First-principles data

rhombohedral TaLiO3 (No. 161), LiNbO3-type structure, in biaxial tension in (0001), equal strains in the plane, free along its normal
functional: DFT (r2SCAN)
remark: past the first instability in r2SCAN
lowest normal-mode frequency of a small supercell at biaxial strain ε = 8% (centre-of-mass translations omitted, negative for an unstable mode): -1.81 THz

cubic Fe (No. 229), in tension along [110], other stresses relaxed
functional: DFT (PBEsol)
minimum phonon frequency over q-points commensurate with a small supercell at a tensile strain of 10% (excluding acoustic modes at Γ, imaginary given as negative): 3.96 THz

cubic BeTe (No. 216), in shear on (111) along [1-10], other stresses relaxed
functional: DFT (r2SCAN)
min. phonon freq. (35% shear strain, small-supercell q-points, excl. Γ acoustic modes, imaginary if < 0): 1.83 THz